Computed values

Compound  Space group  Case  Functional  Result
LiSn3BiTe5  R3m  -  HSEsol  theoretical band gap 0.51 eV
Zr3TiS8  R-3m  sheet, 1 layer  HSE12s  theoretical direct band gap 1.579 eV